{"formula": "4H-SiC", "sg": "P6_3mc, No. 186", "case": "titanium-nitrogen pair (Ti_{Si}–N_{i}), 4H polytype, charge 0, spin 1/2, on the quasi-cubic site of Si, about Cs symmetry, nucleus: Si with 1 N at 1.67 Å and 3 C at 1.85 to 1.86 Å, 1.67 Å from the atom with the most spin", "xc": "HSE06 hybrid DFT", "Voronoi spin population of the atom [electrons]": 0.003, "s-projected spin magnetization within the atom's PAW sphere [electrons]": -0.002, "PAW-sphere p spin population of the atom [electrons]": -0.007, "integrated d spin density inside the atomic PAW sphere [electrons]": 0.009}